DFT results

* Zr3TiCu2 (P4mm): DFT (r2SCAN) unscreened plasma frequency 3.12 eV, rms Fermi velocity ⟨v_F²⟩^(1/2) 3.54 ×10⁵ m/s, figure of merit ρ0λ 19.3 ×10⁻¹⁶ Ω m², minimum plasma frequency 2.51 eV, ωp,max 3.38 eV, best-axis ρλ 15.9 ×10⁻¹⁶ Ω m²
* CeBaK₂F₈ (#119): DFT (r2SCAN) distance between the nearest cerium and fluorine atoms 2.29 angstrom, distance between the nearest barium and fluorine atoms 2.65 angstrom, distance between the nearest potassium and fluorine atoms 2.68 angstrom
* SnHfCa₂O₆ (#14): hybrid DFT (HSE06) calculated energy band gap 6.1 eV
* FeCoB (Fmmm): DFT (r2SCAN) average volume per atom 9 Å3/atom